DFT results

[sX-LDA] ordered Na0.5Li0.5BeAs(11-20) surface (space group P-3m1), 3.8 Å thick layer: calculated bandgap = 1.85 eV
[GW (G₀W₀@r2SCAN)] MgAs3P (space group Pc): calculated bandgap = 0.78 eV
[r2SCAN] CuAu3Ag2In4Sn2 (space group Fmm2): calculated bandgap = 0.00 eV
[HSE06] TlAsS2 (space group P-1), 2D sheet, number of layers: 1: calculated bandgap = 2.08 eV; vs experiment: bulk TlAsS2 (lorandite, P21/c): band gap = 1.8 eV
[HISS] SnAgFrCl2F4 (space group C2): calculated bandgap = 5.25 eV
[r2SCAN] ordered Rb0.5Li0.5Br (space group Immm): calculated bandgap = 4.91 eV
[HSE06] FeNbS5 (space group P2_1/m), 2D sheet, number of layers: 1: calculated bandgap = 0.00 eV
[r2SCAN] Mo6Nb5Ti (space group Immm): calculated bandgap = 0.00 eV
[r2SCAN] W5Ir4Ni (space group P4/mmm): calculated bandgap = 0.00 eV
[HSE06] GaTaSc (space group P4/nmm): calculated bandgap = 0.00 eV
[PBEsol] Rb2RuCl4Br2 (space group I4/mmm), (100) surface, 7.1 Å film: calculated bandgap = 0.00 eV
[HSE06] PbSn3Rh2 (space group Fmm2): calculated bandgap = 0.00 eV
[HISS] TaFr2OCl5(100) surface (space group I4mm), 14.2 Å thick layer: calculated bandgap = 4.78 eV
[rev-vdW-DF2] TaSeTe (space group P3m1), 2D sheet, number of layers: 4: calculated bandgap = 0.00 eV
[HSE06] NaO(11-20) surface (space group P6_3/mmc), 9.2 Å thick layer: calculated bandgap = 3.05 eV
[HSE03] SnInAu2, (11-20)-oriented slab, about 8 Å thick, orientation given in the ordered crystal's axes, with aluminum in place of the outermost indium: calculated bandgap = 0.00 eV
[optB88-vdW] Sn2PdLa (space group Cmcm): calculated bandgap = 0.00 eV
[HSE12s] Al5NiCo2Ru2 (space group R-3m): calculated bandgap = 0.00 eV
[HLE16] ordered Sc2Si1.5Ge0.5O7 (space group P1): calculated bandgap = 4.36 eV
[PBEsol] ordered Ti2CS0.5Se0.5(11-20) surface (space group P-6m2), 6.4 Å thick layer: calculated bandgap = 0.00 eV
[r2SCAN] Fe2MnC (space group P2_1/c): calculated bandgap = 0.00 eV
[HSE06] ordered In0.5Ga0.5Sb(110) surface (space group I-42d), 8.9 Å thick layer: calculated bandgap = 1.18 eV; vs experiment: bulk In0.5Ga0.5Sb (alloy, F-43m): band gap = 0.43 eV
[r2SCAN] SnLa4Se3(100) surface (space group I4/mmm), 12.3 Å thick layer: calculated bandgap = 0.00 eV
[PBEsol+SOC] CdO (space group Fm-3m): calculated bandgap = 0.00 eV; vs experiment: optical gap = 2.3 eV (undoped)